* low quartz (SiO<sub>2</sub>), Na-B pair (Na<sub>i</sub>–B<sub>Si</sub>), charge state +1, C1 symmetry: r2SCAN mean B–O distance (defect B to 3 O neighbours) 1.369 angstrom, net integrated spin magnetization 1 Bohr magnetons
* cluster of 5 Al atoms on Ru(0001), most favorable adsorption geometry found, cluster unreacted with the surface: r2SCAN+rVV10 (remark: this method missed its lab check) cluster binding energy per atom vs. separated adatoms on the surface (positive = bound) 0.20 eV, ΔE per atom relative to bulk metal -0.96 eV, binding energy per atom relative to free atoms (positive = bound) 4.70 eV, reaction energy for dissociation into adsorbed fragments of 3 and 2 atoms 0.54 eV
* clean (110) facet of W, reaction HfCp(NMe2)3 → Hf(C5H5)(NMe2)2* + NMe2* (HfCp(NMe2)3 = (cyclopentadienyl)tris(dimethylamido)hafnium) at a full inhibitor layer of isopropanol (bound by iPrOH → C3H7O* + ½ H2; 4.0 per nm²), less one molecule per cell,, 10 Pa gas pressure, 1.48 nm² cell: transition-state theory on r2SCAN+rVV10 (remark: not checked against measurements; an unconfirmed saddle; the inhibitors move aside, over an unknown barrier; with estimated vibrations) log10 of the forward prefactor in s⁻¹ at 250 °C, with the adsorbed state as the initial state 8.2, log10 k<sub>fwd</sub> (k<sub>fwd</sub> in s⁻¹, adsorbed reactant) at 250 °C -15.2
* gaseous SOF2, name: thionyl fluoride: B2GP-PLYP-D3(BJ)//ωB97X-D3(BJ) (remark: not checked against measurements) vertical ionization potential 12.74 eV, adiabatic ionization energy 12.22 eV, anion vertical electron detachment energy (VEDE) 3.49 eV
* Al_Hf–V_O pair at the 180° (100) DW in polar o-phase HfO<sub>2</sub> (Pca2_1), tetragonal distortion in phase across the boundary, polar layers not offset, net charge +1, pair at nonpolar parent coordinates (0, 0, 0) and (0.25, -0.25, -0.25), O site of coordination number 3, 51 Å² of boundary per pair: PBEsol on r2SCAN+rVV10 geometries (remark: not checked against measurements; the wall slides freely from some places; the fixed cell favours places midway through a step; the wall is held partway through a step, so it depends on the defects' spacing; uncorrected for its images' field, which can attract the wall) energy of attraction between the defect and the domain wall (negative if they repel) 0.302 eV
* cubic Rh (Fm-3m), loosely packed step along the [11-2] direction on the (111) facet, unreconstructed monatomic step, vicinal (132) surface, terrace width 5.3 Å, Rh atom with coordination number 10 (cutoff 3.20 Å): PBEsol outward displacement from the bulk position normal to the vicinal surface 0.01 angstrom, mean bond strain with respect to the bulk crystal -0.4 %, centroid of the occupied d-projected DOS with respect to E<sub>F</sub> -2.76 eV
* the reaction TiBr4* → TiBr3* + Br* on Si-terminated C54-TiSi2(111): optB88-vdW//rev-vdW-DF2 (remark: this method puts whole depositions too far uphill) energy of reaction with all species adsorbed separately -0.14 eV
* Mo(110), with half a layer of O in threefold hollows (2×1), C atom (in C8H8O2Ru; bonded to 2 H and 2 C; one of 2 alike) of reacted tricarbonyl(1,3-cyclohexadiene)ruthenium (split into C8H8O2Ru (on Mo and O) and CO (on Mo)), coverage 0.89 per nm²: r2SCAN+rVV10 (remark: other products may be lower) C-H bond length (min) 1.09 angstrom, maximum C–H bond length 1.10 angstrom, minimum C–C bond length 1.51 angstrom, length of the longest carbon–carbon bond 1.54 angstrom, height along the surface normal, measured from the adsorbate-free slab's topmost heavy atom 3.0 angstrom